DFT results

GGA-PBEsol predicts that off-center F on the Si site in TiSi2 (titanium disilicide) (#63) (the 4c Si site whose nearest neighbor is Si at 2.51 Å) (remark: not checked against measurements) has a formation energy above that of the most favorable F site, at the Ti-rich extreme where the formation energy of a native defect falls to zero of 0.20 eV, a formation energy above that of the most favorable F site, at the Si-rich extreme where the formation energy of a native defect falls to zero of 1.32 eV and a relative formation energy of F (most stable site = 0) at chemical potentials midway between the two limits of 0.20 eV.